Calculated properties

Q: What does r2SCAN+rVV10 with dielectric-dependent hybrid r2SCAN band edges give for ZnSe(100) with a ZnSiAs$_{2}$(100) overlayer, coincidence cell 2 (remark: not checked against measurements)?
A: The valence offset (film less substrate) is 0.66 eV and the conduction offset (film less substrate) is -0.32 eV.

Task: estimate the r2SCAN+rVV10 with HSE06 band edges result for Ba$_{2}$In$_{2}$O$_{5}$(100) with a ZnGa$_{2}$Te$_{4}$(100) overlayer.
Answer: valence offset (film less substrate) 0.06 eV and conduction offset (film less substrate) -0.58 eV